DFT results

Task: estimate the optB88-vdW result for the (100) surface of LaZr2Ir2 [I4/mmm] (6.8 Å film) (remark: doubtful: it includes the strain energy of another functional's geometry).
Answer: surface energy σ 1.78 J/m²